Compound  Space group  System  Functional  Remark  Result
AlN (aluminum nitride)  -  carbon dopant on an aluminum site (CAl), charge state -1, C relaxed off-center  DFT (PBEsol)  -  d(C–N) for the nearest N atom among the neighbours of C and of its original site 1.55 Å; stretching constant k(C–N) for the nearest N among atoms neighboring C or its starting site 5.8 eV/Å²; interatomic distance from C to each of its 2nd to 3rd nearest N among the neighbours of C and of its original site 1.58 Å; k<sub>stretch</sub>(C–N) for the 2nd–3rd nearest N neighbouring C or its starting site 5.0 eV/Å²; d(C–Al) for the 2 closest Al neighboring C or its starting site 2.24 Å; C–Al bond-stretching force constant k (2 closest Al among the neighbours of C and of its original site) 3.1 eV/Å²
SiH(NMe2)3 adsorbed on bare rutile SnO2(110)  -  non-dissociative adsorption, θ = 0.78 nm⁻²  RPBE-D3//r²SCAN+rVV10  not checked against measurements; depends on the slab's thickness; at best metastable, as a reacted form is lower in r2SCAN+rVV10  E<sub>slab</sub>+ads − E<sub>slab</sub> − E<sub>ads</sub>,free -1.72 eV
bare Mo(110)  -  C atom (in C4H4S; bonded to H and C, and to 3 Mo of the surface) of reacted thiophene (rearranged), coverage 0.89 per nm²  PBEsol ΔSCF on r²SCAN+rVV10 geometries  its lab check passed, but had no case like this; other products may be lower  C 1s core-level binding energy (CLBE, Fermi-level reference, aligned to one measured peak) 284.02 eV
reaction hfac* + O* → CF3C(O)CC(CF3)O* + OH* on Ru(0001)  -  hfac: hexafluoroacetylacetonate  r²SCAN+rVV10//rev-vdW-DF2  the same calculation in rev-vdW-DF2 missed its lab check; a much lower path may exist  activation energy relative to the separately adsorbed reactants 2.13 eV
low quartz (SiO<sub>2</sub>)  -  aluminum–boron complex (AlSi–BSi), C1 geometry, q = -1  r2SCAN meta-GGA  -  average distance between the defect B atom and 3 neighboring O atoms 1.446 Å; total spin moment m<sub>spin</sub> 1 μ_B
interstitial H in the HfO<sub>2</sub>/Si(001) interface region  -  0.9 Å into the Si from interface 1, the upper (001) face of Si against HfO2, bonded to 1 O at charge +1, bonded to 1 Si at charge -1  HISS  one site in one model; shallow levels aren't counted; its depth differs with its charge  equilibrium charge state at E<sub>F</sub> = E<sub>VBM</sub> of Si 1 e; equilibrium charge state at E<sub>F</sub> = E<sub>C</sub> in Si -1 e
the aqueous cleavage of the Sn-O bond of Sn(OH)3-OSn(OH)3 (a cluster model of SnO2) by water  -  1 further explicit water, in pure water, hydrolysis  ωB97M-V/SMD//B3LYP-D4  this method missed its lab check; the metal has fewer neighbors than in many solids, so may react far more easily than its film; the metal may hold too few waters; ωB97M-V's barriers on metals are below measured ones; forms with a further bridge, which can be much lower, were left out  largest free energy barrier at 25 °C measured from the reactants or any preceding minimum 31.9 kJ/mol; log10 of the reaction rate per bond in 1/s from the Eyring equation for pure water at 25 °C 7.2
pair of neutral Kr and Mo atoms in vacuum  -  lowest-lying electronic state obtained  scalar-relativistic r²SCAN  -  energy of the next electron configuration found above the lowest at 2 Å separation 0.11 eV; energy of the next electron configuration found above the lowest at 2.2 Å separation 0.49 eV; energy of the next electron configuration found above the lowest at 2.4 Å separation 0.92 eV
HfF<sub>4</sub> in amorphous form  -  reaction Hf* + 4 F* + HCOOH(g) → Hf vacancy + HfF3(HCOO)(g) + HF(g) at a top Hf atom (originally bonded to 6 F), 1.39 nm^2 surface supercell  HSE06-D3(BJ)//r²SCAN+rVV10  r2SCAN+rVV10 missed its lab check on which materials etch; one site of one small amorphous model  overall reaction energy, normalized per atom removed 2.92 eV
intermetallic PtAl<sub>2</sub>  Fm-3m  cubic fluorite phase, [111] tensile loading, zero lateral and shear stresses  RPBE  -  true tensile stress σ at ε = 15% 11.9 GPa
pair of neutral As and Ag atoms in vacuum  -  lowest state found, impact parameter b = 0, vs. E<sub>cm</sub>  scalar-relativistic PBE0  not checked against measurements  minimum approach distance at an energy of 1 eV 1.895 Å; minimum approach distance at an energy of 3 eV 1.787 Å; minimum approach distance at an energy of 10 eV 1.594 Å; minimum approach distance at an energy of 30 eV 1.372 Å; minimum approach distance at an energy of 100 eV 1.117 Å; minimum approach distance at an energy of 300 eV 0.887 Å
InGaZnO<sub>4</sub> (indium gallium zinc oxide)  P2/m  nitrogen dopant on an oxygen site (NO), no cation disorder, O site with first shell of 3 In + 1 Zn at mean distance 2.12 Å, net spin moment 0 μB in charge state +5 and 1 μB in charge state +4  HSE06 hybrid DFT  it has rearranged away from the named sites; an unsure charge correction; from an extrapolated curve; such barriers missed their lab check, and real ones can be far lower  electron capture barrier E<sub>b</sub> (classical, CCD, initial charge state q = +5) 0.23 eV
polar orthorhombic (Pca21) ZrO2 with Ge on 3.12% of the cation sites  -  stress-free, one quasi-random Zr31GeO64 cell, uniform polarization reversal with the polar and spacer layers swapping roles  DFT (PBEsol)  not checked against measurements  transition-state energy for polarization switching, relative to the initial polar state 28.3 meV per formula unit; energy of the switched state relative to the initial state, with the dopant sites unchanged 0.0 meV per formula unit; spontaneous polarization P<sub>s</sub> (half the switched charge along c) 50.0 μC/cm2
C occupying one Si site near the interface between (1-100)-oriented 4H-SiC and its SiO<sub>2</sub> overlayer  -  1.1 Å into the 4H-SiC from interface 1, at a site bonded to 3 C + 1 O  r2SCAN meta-GGA  one site in one model; shallow levels aren't counted  equilibrium defect charge for any Fermi-level position in the band gap of 4H-SiC 0.00 e
interstitial hydrogen close to the interface of SiO<sub>2</sub> with the (001) face of silicon (model 3)  -  on the a-SiO<sub>2</sub> side, 5.6 Å from interface 1, bonds: 1 O at charge +1, 1 Si at charge -1  TASK  one site in one model; one charge is only metastable; a lower state of another sort isn't counted; the same calculation in HSE06 missed its lab check  trap energy E<sub>T</sub> − E<sub>V</sub> for the +1/0 transition, referenced to the Si valence band 1.25 eV
amorphous In-Ga-Zn oxide (In:Ga:Zn = 1:3:2)  -  Ga atom (with a share of the trapped electrons; neighbours O at 1.85, 1.88 and 1.98 Å; nearest metal Ga at 2.40 Å; 5.26 Å from the defect) at interstitial H (charge -1; as a hydroxyl; nearest metals Zn at 2.6 Å, In at 2.6 Å, In at 2.7 Å, Ga at 3.0 Å and Ga at 3.1 Å)  HSE06 on r²SCAN geometries  such values missed their lab check; a learned potential made the glass; metals trap two of the electrons, and in HSE06 such forms are almost never as stable as charge +1  quadrupole interaction constant C_Q of the ⁷¹Ga nucleus -24.4 MHz; EFG asymmetry parameter η 0.78
Si2N2O  Cmc21  O on N's site next to a vacancy of Si, charge -2, spin 1/2, about C1 symmetry, nucleus: O with 2 Si at 1.63 to 1.67 Å, 2.63 Å from the atom with the most spin  HSE06 hybrid DFT  -  oxygen-17 hyperfine interaction tensor eigenvalue closest to zero -0.03 MHz; ¹⁷O HFC principal value A<sub>ii</sub> (second largest in magnitude) -0.17 MHz; principal component of A(¹⁷O) with the largest absolute value -6.34 MHz; core-polarization contribution to the ¹⁷O isotropic hyperfine coupling constant 1.37 MHz
gas-phase electron-impact dissociative ionization e + SiOF → SiO⁺ + F + 2e  -  -  r²SCAN-D4//ωB97X-D3(BJ)  not checked against measurements  0 K thermochemical threshold energy 15.23 eV
Sc,W-codoped polar orthorhombic Hf<sub>0.5</sub>Zr<sub>0.5</sub>O<sub>2</sub> (Pca2₁) with 6.25% Sc and 3.12% W on the cation sites  -  unstressed, disorder represented by a single Zr<sub>15</sub>Hf<sub>14</sub>Sc<sub>2</sub>WO<sub>64</sub> quasirandom cell  r²SCAN+rVV10  -  effective coordination number of W 6.2; average bond length of W 1.966 Å; effective coordination number of O 3.4; average bond length of O 2.126 Å
gas-phase dissociation n-C3F7OCF=CF2 → CF3CFCF2OCFCF2 + F  -  parent molecule: perfluoro(propyl vinyl ether)  B2GP-PLYP-D3(BJ)//ωB97X-D3(BJ)  not checked against measurements  bond dissociation energy at 0 K 4.88 eV
amorphous MoO<sub>3</sub> with 4.1 OH/nm² (model of the native oxide on Mo)  -  reaction [C4H9O3P]H* + MoO2Cl2 → [C4H9O3P]MoO2Cl* + HCl at a full inhibitor layer of butylphosphonic acid (bound by BuPO3H2 + OH* → PC4H10O3* + H2O; 3.4 per nm²), less one molecule per cell,, simulation cell cross-section 1.46 nm²  r²SCAN+rVV10  not checked against measurements; a structure isn't fully relaxed; one patch of a glass that a learned potential made; the reference layer relaxed to a lower form  reaction energy from the separated reactants to the separated products -0.17 eV
ZnO (zinc oxide)  -  tin dopant on a zinc site (SnZn), charge +1, spin 1/2, about C3v symmetry, nucleus: O with 4 Zn at 1.95 to 1.97 Å, 4.99 Å from the atom with the most spin, mean of 3 alike  PBEsol on HSE06 geometries  probably depends on the cell's size  isotropic hyperfine parameter a for ¹⁷O -12.9 MHz; anisotropic ¹⁷O hyperfine coupling constant b (A∥ = a + 2b) -0.46 MHz; ¹⁷O C<sub>Q</sub> -0.19 MHz; Voronoi spin population of the atom 0.007 electrons
a-Al<sub>2</sub>O<sub>3</sub>/a-Si<sub>3</sub>N<sub>4</sub> stack  -  model's 2 O atoms bonded to three Al and one Si in the amorphous Al2O3 in a stack  PBEsol on HSE06 geometries  atoms' shifts narrowly missed their lab check; one small model of the interface  mean O 1s chemical shift (initial state) from the average binding energy in the bulk-like region of the amorphous Al<sub>2</sub>O<sub>3</sub> 0.85 eV; lower end of the range of initial-state O 1s binding energy shifts from the average line inside the amorphous Al<sub>2</sub>O<sub>3</sub> 0.54 eV; maximum initial-state O 1s core-level shift relative to the mean line inside the amorphous Al<sub>2</sub>O<sub>3</sub> 1.16 eV
intermetallic CaAu<sub>5</sub>  F-43m  after r2SCAN structural relaxation  LAK + Boltzmann transport with a constant relaxation time  the same calculation in r2SCAN missed its lab check on Hall coefficients for a constant mean free path  295 K ordinary Hall coeff. (low field, − for electrons, + for holes) -4.40 ×10⁻¹⁰ m³/C
gas-phase dissociative electron attachment e⁻ + Si(nPr)F2 → Si(nPr)F + F⁻  -  -  CCSD(T)//ωB97X-D3(BJ)  not checked against measurements  0 K thermochemical threshold energy 1.83 eV
O-site vacancy in 1:1 Ga:Zn amorphous oxide (cation atomic ratio)  -  N = 162 atoms, sample 2, E<sub>F</sub> − E<sub>CBM</sub> = 0, with respect to ½O<sub>2</sub>  HSE06 (relaxed in HSE06)  a learned potential made the glass; not checked against measurements; corrected for the glass's own relaxation  ΔE<sub>f</sub>(min) + ΔE<sub>m</sub>(long-range) for charge state +2 4.53 eV
amorphous Al<sub>2</sub>O<sub>3</sub> with 7.2×10¹⁴ OH/cm²  -  MoO2Cl2 adsorbed on a full inhibitor layer of ethanethiol (bound by EtSH + OH* → C2H5S* + H2O; 4.5 per nm²), less one molecule per cell,, simulation cell cross-section 1.11 nm²  optB88-vdW//r²SCAN+rVV10  not checked against measurements; one patch of a glass that a learned potential made; the slab has a lower form  molecular ΔE<sub>ads</sub> (negative for binding) -1.14 eV
(111) face of Si with one Si–H bond per top-layer atom  -  ordered monolayer of the alkene C8H8 (Si-H* + R-CH=CH2 → Si-CH2CH2R*, R = phenyl)  rev-vdW-DF2  this kind of calculation missed its lab check  surface density that minimises the energy per adsorbed molecule (3.13, 3.91 and 5.21 compared) 3.91 molecules/nm²
free-standing (100) slab of tetragonal (P42/nmc) Hf<sub>0.5</sub>Zr<sub>0.5</sub>O<sub>2</sub> with 8 cation layers  -  indexed using lattice parameters 3.6, 3.6 and 5.2 Å, Hf planes alternating with Zr planes, 3 exchange(s) of type O → 2 F per 37 Å² on each of the two surfaces  r²SCAN+rVV10  not checked against measurements; it may have no barrier to the lower form; only metastable  average bond distance in metal layer 7 counting from the face with the higher vacuum energy 2.139 Å; average bond distance in metal layer 8 counting from the face with the higher vacuum energy 2.057 Å
Mo<sub>3</sub>Si (molybdenum silicide)  Pm-3n  unsupported 0.43-nm-thick nanosheet with (110) faces, made, 5 atomic planes, both outermost planes Si, [001] transport at 300 K  PBEsol + non-self-consistent spin-orbit coupling on rescaled r²SCAN geometries  not checked against measurements  G<sub>ball</sub>/W 3.14 G₀/nm; area-normalized ballistic conductance 0.567 ×10¹⁵ S/m²; (G<sub>bal</sub>/A)/(G<sub>bal</sub>/A)_bulk 0.704; electrical conductivity normalized to the bulk value for the same constant relaxation time 0.592
a-In–Ga–Zn–O with cation ratio In:Ga:Zn = 1:1:2  -  Zn atom (bonded to 4 O; 3.40 Å from the defect) at an O vacancy holding one H (charge +1; as H on metal; the missing O was bonded to 2 Ga and 1 Zn; nearest metals Ga at 1.8 Å, Ga at 2.1 Å, Ga at 3.2 Å, Zn at 3.4 Å and Zn at 3.4 Å)  LAK on r²SCAN geometries  such values missed their lab check; a learned potential made the glass; includes a lasting rearrangement of the glass  C_Q(⁶⁷Zn) -19.0 MHz
hydroxylated m-HfO<sub>2</sub>(-111) with terminal and bridging OH coverages of 2.3 and 2.3 nm⁻²  -  surface Hf atom (bonded to 6 O, and to N of the adsorbate; 1.8 Å below the adsorbate-free surface's top heavy atom; one of 2 alike) beside reacted Zr(NMe2)4 (split into C6H18N3Zr (on Hf and O) and C2H7N (with H from the slab, with no bond to the surface)), adsorption density 0.76 nm⁻²  HSE06 ΔSCF on r²SCAN+rVV10 geometries  its lab check passed, but had no case like this; other products may be lower; less sure for a transition metal in a compound  Hf 4f7/2 relative binding energy (substrate line set to zero) -0.02 eV